formula & case & method & remark & increase in Gibbs energy at 25 °C across the pair of points setting the barrier in ωB97M-V [kJ mol⁻¹] \\
\hline
Si–O bond scission in Si(OH)F2-OSi(OH)3, a molecular model of SiO2, via acidic hydrolysis with H3O⁺ in water & associative attack at 1 molar etchant, with 3 more water molecules included explicitly & B3LYP-D4/C-PCM & this method missed its lab check; probably too high, as the hydronium must stay beside the bond & 74.2 \\
the aqueous cleavage of the Ge-Si bond of GeH-Si at a corner of a ten-atom cage cut from silicon and capped with H, as on a (111) face, with Si elsewhere (a cluster model of SiGe) by HF2⁻ & 3 further explicit waters, etchant at 1 mol/L, direct path with no adduct & B3LYP-D4/C-PCM & this method missed its lab check; ωB97M-V's barriers for Ge and SiGe are far above those from measured etch rates & 184.4 \\
breaking of the Ga-O bond in a cluster model of Ga2O3, Ga(OH)F(H2O)-OGa(OH)2(H2O), on reaction with HF2⁻ in the aqueous phase & 3 extra explicit H2O, [etchant] = 1 M, incoming ligand coordinates to the metal first & B3LYP-D4/C-PCM & this method missed its lab check; the metal has fewer neighbors than in many solids, so may react far more easily than its film; the metal may hold too few waters; ωB97M-V's barriers on metals are below measured ones; forms with a further bridge, which can be much lower, were left out & 33.4 \\
aqueous oxidation of the Si-As bond of SiH2(OH)-AsH2 (a cluster model of arsenic-doped silicon) by HO2⁻ & reactants plus 3 explicit H2O, etchant conc. 1 M, multistep oxidative route & B3LYP-D4/C-PCM & this method missed its lab check & 41.3 \\